First-principles data

| formula | space group | theory | result |
|---|---|---|---|
| Lu3Ru2Pd | P4/mmm | r²SCAN | Fermi-level density of states 0.35 per eV per atom |
| monoclinic C14H11NO3 | P21 | r2SCAN+rVV10 | electron effective mass mn* (density of states) 12 m0; conduction-band effective DOS at 300 K 1.1e+21 cm^-3; energy distance from the lowest conduction band to the next 0.09 eV; hole mass 11 m0; m*_DOS,h 7.9 m0; effective density of states for holes at T = 300 K 5.6e+20 cm^-3 |
| BaMg2Al2 | I4/mmm | r²SCAN | shear modulus 28.7 GPa; elastic modulus (E) 69.3 GPa; Poisson's ratio (μ) 0.21; density ρ 2.89 g/cm³; modulus of hydrostatic compression 39.3 GPa; universal elastic anisotropy index 0.23 |
| orthorhombic Cs2KAlAs2 | Ibam | r2SCAN+rVV10 | valence-band separation Ev1 − Ev2 0.26 eV |
| triclinic Ta4Rh5Ir | P-1 | r²SCAN | Fermi-level density of states 0.70 per eV per atom |
| tetragonal YPdZnGe2 | I-4m2 | r²SCAN | orbital-resolved DOS at EF for Y 4d (eV⁻¹ per Y atom) 0.37; orbital-resolved DOS at EF for Pd 4d (eV⁻¹ per Pd atom) 0.13; orbital-resolved DOS at EF for Zn 3d (eV⁻¹ per Zn atom) 0.008; orbital-resolved DOS at EF for Ge 4s (eV⁻¹ per Ge atom) 0.019; orbital-resolved DOS at EF for Ge 4p (eV⁻¹ per Ge atom) 0.17 |
| D019 Ni3Sn | - | r²SCAN | interband contribution to ε2 at 0.5 eV 74; interband contribution to ε2 at 0.75 eV 43; interband contribution to ε2 at 1 eV 42; interband contribution to ε2 at 1.25 eV 43; interband contribution to ε2 at 1.5 eV 25; interband contribution to ε2 at 2 eV 17 |
| tetragonal K3MgBr5 | I4/mcm | r2SCAN+rVV10 | electric field gradient (EFG) Vzz at magnesium nuclei -0.53 ×10²¹ V/m²; Mg-site field-gradient asymmetry parameter 0.00; unsigned quadrupole coupling constant (QCC) of Mg 2.57 MHz; highest Mg NQR frequency 0.771 MHz |
| monoclinic C10H10N4NiS4 | C2/c | r2SCAN+rVV10 | number of 3d electrons per nickel atom in filled states 8.7; band center ε_3d − E_VBM of occupied Ni states -1.69 eV; number of 2p electrons per carbon atom in filled states 2.6; band center ε_2p − E_VBM of occupied C states -6.13 eV; number of 2p electrons per nitrogen atom in filled states 3.1; band center ε_2p − E_VBM of occupied N states -4.83 eV |
| tetragonal TiWN2 | P4/mmm | r²SCAN | interband contribution to ε2 at 3 eV 2.9; interband contribution to ε2 at 5 eV 4.9 |
| rhombohedral RhTe6Cl3 | R-3c | r2SCAN+rVV10 | atomic volume 29.0 A^3/atom |
| tetragonal Ba2CeScO6 | I4/m | HSE06 | magnitude of the largest O magnetic moment within atomic spheres 0.24 μB |